First-principles data

Compound	Case	Theory	Remark	Result
PtF$_4$ adsorbed on Si-terminated PtSi(011) (axes b < a < c) carrying 12.7 preadsorbed Pt per nm²	slab cell with a surface area of 1.58 nm²	rev-vdW-DF2	this method missed its lab check on clean surfaces; the surface itself rearranges; the layer rearranges into a lower form than its reference; an adsorbed state may be short-lived; the layer is metastable	E$_{ads}$ (negative if bound) -3.81 eV; change in adsorption energy relative to the clean surface (positive = weaker binding) 1.72 eV
CO at the mono-Cl-terminated Ge(111) surface, one Cl per topmost Ge	0.80 intact molecules per nm²	r2SCAN+rVV10	not checked against measurements	adsorption energy E$_{ads}$ (negative = exothermic) -0.09 eV
iPrOH adsorbed on a free monolayer of WS2	0.72 intact molecules per nm²	HSE06-D3//r2SCAN+rVV10	not checked against measurements	adsorption energy E$_{ads}$ (negative = exothermic) -0.43 eV
Cl_ad on the Si-terminated NbSi$_2$(10$\bar{1}$2) slab already bearing 7.8 CH$_3$O adsorbates per nm²	slab cell with a surface area of 1.53 nm²	rev-vdW-DF2	this method missed its lab check on clean surfaces; the surface itself rearranges; the layer rearranges into a higher form than its reference, and a lower one may exist	E$_{ads}$ (negative if bound) -2.96 eV; change in adsorption energy relative to the clean surface (positive = weaker binding) 0.77 eV
WCl$_6$ at the mono-H-terminated Si(111) surface, one H per topmost Si	0.87 intact molecules per nm²	rev-vdW-DF2//r2SCAN+rVV10	not checked against measurements; the gap nearly closes, so it's sensitive to the cell and method	adsorption energy E$_{ads}$ (negative = exothermic) -0.47 eV
AlMe2(OiPr) adsorbed on bare θ-TaN(0001), ending in Ta	1.12 intact molecules per nm²	r2SCAN+rVV10	this method missed its lab check; counts from the monomer, though the vapour can be largely dimers; the surface is metastable, as it has a lower form; at best metastable, as a reacted form is lower in r2SCAN+rVV10	adsorption energy E$_{ads}$ (negative = exothermic) -3.39 eV
BCl$_3$ on the clean SrO-terminated tetragonal SrTiO$_3$(001) surface	0.83 intact molecules per nm²	rev-vdW-DF2//r2SCAN+rVV10	not checked against measurements; the real surface's reconstruction is left out	adsorption energy E$_{ads}$ (negative = exothermic) -3.86 eV
Ru(CH2CHCHCH2)(PhEt) adsorbed on Ru(10-15) precovered with 5.9 O per nm²	1.69 nm² cell, PhEt: ethylbenzene	RPBE//rev-vdW-DF2	the same calculation in rev-vdW-DF2 missed its lab check on clean surfaces; the layer rearranges into a higher form than its reference, and a lower one may exist; the search may have missed a lower arrangement of the layer	E$_{ads}$ (negative if bound) -0.04 eV; change in adsorption energy relative to the clean surface (positive = weaker binding) 1.71 eV
Co(CO)$_3$(NO)* on CoSi$_2$(111) (Si-terminated) with 5.4 Co per nm² pre-adsorbed	slab cell with a surface area of 1.12 nm²	rev-vdW-DF2	this method missed its lab check on clean surfaces; an adsorbed state may be short-lived; it may split as it lands	E$_{ads}$ (negative if bound) -2.79 eV
PH3 adsorbed on AlN(10-10), with one F on each top Al and one H on each top N	coverage 1.08 per nm², intact	ωB97M-V//r2SCAN+rVV10	not checked against measurements	adsorption energy E$_{ads}$ (negative = exothermic) -0.41 eV
SiH$_4$* on Mo$_3$Si(110) (Si-terminated) with 6.7 I per nm² pre-adsorbed	slab cell with a surface area of 1.35 nm²	RPBE//rev-vdW-DF2	the same calculation in rev-vdW-DF2 missed its lab check on clean surfaces; an adsorbed state may be short-lived	E$_{ads}$ (negative if bound) 0.09 eV
atomic nitrogen on the bare Cu(110) surface	areal density of adsorbates: 0.93 nm⁻²	RPBE	the same calculation in r2SCAN+rVV10 missed its lab check	adsorption energy E$_{ads}$ (negative = exothermic) -3.69 eV; binding energy relative to ½ N$_2$ (negative = more stable than ½ N$_2$) 1.38 eV